First-principles data

* In2S2Se, sheet: HISS calculated maximum bandgap in the neighbourhood of the Fermi energy 1.636 eV, calculated energy gap between occupied and unoccupied states 1.636 eV
* layered NbLiO₂, Au on the Nb site, 1 in 8: LDA (remark: doubtful: it includes the strain energy of another functional's geometry) substitution energy 8.0 eV
* SnPb₂MgSe₄(010) slab (C2/m, #12), 4.2 Å film: HSE06 calculated direct band gap 2.543 eV
* Zr2Sn2S7Se (P3m1), Br substituting for S (site 5 of 7), 14.3% Br: rSCAN calculated maximum bandgap in the neighbourhood of the Fermi energy 0.495 eV, calculated energy gap between occupied and unoccupied states 0.000 eV
* hexagonal perovskite Ta₄Ba₅O₁₅, Zr on the Ta site (3-fold site), 1 in 4: MVS net magnetic moment of the simulation cell (spin only) 1.027 μ_B, maximum atom-resolved spin moment 0.269 μ_B
* IrTi(010) slab (Cmcm, #63), 12.2 Å film: r²SCAN+SOC workfunction 4.4 eV
* Ni₃RuCu₃Mo (Pmm2, #25): r²SCAN+rVV10 density of electronic states g(E) within roughly 0.4 eV on either side of the Fermi level 1.072 states/eV per atom, E_mix (ref. MoRu₄Ni₃ and MoCu₄Ni₃, both Pmm2) 75.92 meV atom⁻¹
* SnGe4Se4Te (Cm), neutral Te interstitial, 30-atom cell, from the pure elements: PET-OMAD-S (machine-learned potential) defect formation energy 1.6 eV
* Sn₂Cu₂Mg₂Sr (R-3m, #166), In on the Mg site, 1 in 8: HSE06 (remark: doubtful: this method may have relaxed the cell to another structure than the given one) density of electronic states g(E) within roughly 0.4 eV on either side of the Fermi level 0.195 states/eV per atom
* In₃PtBa (P4/nmm, #129), neutral In vacancy (next to 4 Pt), 30-atom cell, from the pure elements: PET-OMat-S (machine-learned potential) defect formation energy 1.9 eV
* SnZnCo, thin (100)-oriented layer, about 10 Å thick (on the ordered crystal's own axes), with Cu for the outermost Co: LDA density of electronic states g(E) within roughly 0.2 eV on either side of the Fermi level 0.515 states/eV per atom
* RbMnCl3 (Pm-3m), neutral Cl vacancy, 40-atom cell, from the pure elements: PET-OMat-S (machine-learned potential) defect formation energy 3.2 eV
* Y2Nb2C3 (C2/m), (110) surface, 9.7 Å film: HISS+SOC workfunction 2.3 eV
* FrInO2 (I-42d), neutral O vacancy, 32-atom cell, from the pure elements: SOGGA (remark: doubtful: it includes the strain energy of another functional's geometry) defect formation energy 3.0 eV
* BaAuO2 (R-3m), (10-10) surface, 10.9 Å film: SG4 workfunction 4.3 eV
* Sn₂Al₃ZnCa₃ (P31m, #157), Ge on the Sn site, 1 in 12: r2SCAN lattice parameter along the a axis 7.317 Å, unit-cell parameter c 4.470 Å, average distance from the dopant site to its 9 nearest neighbors 2.993 Å, per-atom volume change ΔV/V_0 -0.838 %
* Al₃GaPt₄Sr₂ (P-4m2, #115), neutral Pt vacancy (site 2 of 3), 30-atom cell, from the pure elements: r²SCAN+D3(BJ)-ATM defect formation energy 2.0 eV
* Ba2CrNbO6 (Fm-3m): HSE06 (remark: not the ground state) volume 13 Å³/atom
* B₆As₅Sb (Pm, #6), Ga on the B site (site 6 of 6), 1 in 24: r2SCAN substitution energy 0.5 eV
* BaV2F6 (P-31m), (11-20) surface, 11.0 Å film: HISS (remark: not the ground state) calculated E_gap 3.7 eV
* BaMgCuAs2 (I-4m2): HSE06 calculated E_gap 0.0 eV
* Zn₃HgSTe₃(11-20) slab (P3m1, #156), 4.2 Å film: BEEF-vdW calculated direct band gap 2.268 eV
* Al₃CoRu₂(101) slab (P4/mmm, #123), 8.4 Å film: r²SCAN+SOC magnetization M 0.2 Bohr magnetons per atom
* MnN(110) slab (I4/m, #87), 15.8 Å film: OFR2 density of electronic states g(E) within roughly 0.2 eV on either side of the Fermi level 0.717 states/eV per atom